First-principles data

Formula & Space group & Case & Method & Remark & Result \\
\hline
CaLaAl2Si2 & P-3m1 & Zr-on-Ca substitution (Zr_{Ca}), 1 in 4 & r²SCAN+D3(BJ) & - & average DOS within approximately ±0.4 eV of the Fermi level 0.339 states/eV per atom \\
V8Sn & - & (101) thin film, about 12 Å thick ({310} on the underlying cubic axes), with Pb for the outermost Sn & GGA-PBEsol & - & average DOS within approximately ±0.2 eV of the Fermi level 1.163 states/eV per atom \\
LiAgMoO4 & I-4 & - & GGA-PBEsol & without LO-TO splitting & highest optical phonon frequency at Γ 870 cm^-1 \\
ordered InP0.5As0.25Sb0.25 & Cm & neutral antisite P on the Sb sublattice (P_{Sb}) (site 2 of 2), 32-atom cell, from the pure elements & HSE & doubtful: it includes the strain energy of another functional's geometry & formation energy E_f -0.27 eV \\
SrAu6Ga4 & P-6m2 & In-on-Ga substitution (In_{Ga}) (9-fold site), 1 in 12 & GGA-PBEsol & - & substitution energy E_sub 0.24 eV \\
Cs2PtCl2Br2 & Pmm2 & - & r²SCAN+D3(BJ) & doubtful & average electron effective mass 0.98 mₑ \\
TaNi & P4/mmm & neutral B at an interstitial site (B_{i}), 32-atom cell, Ni-rich & HSE & doubtful: it includes the strain energy of another functional's geometry & formation energy E_f 0.02 eV \\
BaPd2Ge & P63/mmc & neutral Pd vacancy, 32-atom cell & r²SCAN & - & mean outward relaxation of the nearest neighbours around the defect -0.040 Å; maximum host-atom displacement Δr_max 0.176 Å \\
Ag2Te3 & Immm & (001) surface, 5.0 Å film & PET-MAD-S 1.6 (machine-learned potential) & - & surface energy per unit area 0.21 J/m2 \\
ZnHgCd2Te4 & Amm2, No. 38 & B substituting for Zn, 1 in 4 & r²SCAN+D3(BJ)-ATM & - & calculated largest eigenvalue gap in the neighborhood of the Fermi level 0.550 eV; calculated HOMO-LUMO energy gap ΔEHL 0.000 eV \\
Cs2PtP2 & Cmcm & neutral vacant Cs site (Va_{Cs}) (14-fold site), 30-atom cell & r²SCAN & doubtful: the moment doesn't fit the electron count, so bands are partly filled on this k-mesh & total spin magnetic moment of the cell 0.500 μ_B; max. atomic spin moment ms 0.082 μ_B \\
Li4OBr2 & I4/mmm & Pt substituting for Li (10-fold site), 1 in 36 & GGA-PBEsol & - & calculated largest eigenvalue gap in the neighborhood of the Fermi level 3.224 eV; calculated HOMO-LUMO energy gap ΔEHL 0.000 eV \\
BeZn2CdSeTe3 & Cm & - & GGA-PBEsol & - & formation energy from the elements -0.40 eV atom⁻¹ \\
BeCd4Te5 & Imm2 & (100)-oriented surface, 6.7 Å film & SevenNet-l3i5 (machine-learned potential) & - & surface energy per unit area 0.19 J/m2 \\
W2PtPd3 & - & (110) thin film, about 9 Å thick (on the ordered crystal's own axes), with Cu for the outermost Pd & GGA-PBEsol & - & average DOS within approximately ±0.2 eV of the Fermi level 0.549 states/eV per atom \\
AlB2-type ZrB2 & P6/mmm & Ga substituting for B, 1 in 16 & GGA-PBEsol & - & average DOS within approximately ±0.4 eV of the Fermi level 0.109 states/eV per atom \\